Calculated properties

compound & symmetry & functional & density of electronic states g(E) within roughly 0.2 eV on either side of the Fermi level [states/eV per atom] \\
\hline
In$_4$N$_3$As & Pmm2 & PBE & 0.107 \\